We ran HSE06 hybrid DFT on MgUF5 in C2/c and found that its calculated direct gap Eg^dir is 2.57 eV.
We ran r2SCAN meta-GGA on PtCuZn3 in C2/c, #15 and found that its elastic stiffness constant C46 is -21.1 GPa.
We ran r²SCAN+U on NiIrO4 in Cmmm and found that its elastic shear modulus is 87.1 GPa, its elastic modulus is 227 GPa, its ν is 0.30, its ρ is 8.42 g cm⁻³, its bulk modulus under hydrostatic loading is 186 GPa and its universal anisotropy index A^U is 2.2.
We ran r²SCAN with spin–orbit coupling on LiIO3 in Pna21 and found that its r2SCAN gap with SOC is 4.21 eV. In the lab, LiIO3 (P63) shows a band gap of 4.0 eV (298 K).
We ran r²SCAN+rVV10 shifted to the HSE06 gap on C6H8Cl2N2Pd in P2/c, #13 and found that its n at 589 nm along the indicatrix axis 9° from the crystallographic c axis is 1.66, its 589 nm index of refraction with vibration direction approximately normal to (100) is 1.93 and its index of refraction along b at a wavelength of 589 nm is 1.94.
When Y6Ge3AsS2 in C2/m, #12 is calculated with r2SCAN meta-GGA, the elastic stiffness constant C46 is -21.1 GPa.
When PtRhO4 in I4_1md, #109 is calculated with r2SCAN meta-GGA, the average Bader volume per Pt atom is 12.1 Å3, the average Bader volume per Rh atom is 10.9 Å3 and the average Bader volume per O atom is 10.2 Å3.
When TiMnFeSb in F-43m is calculated with r2SCAN meta-GGA (remark: elastically unstable), the ρ is 7.62 g cm⁻³.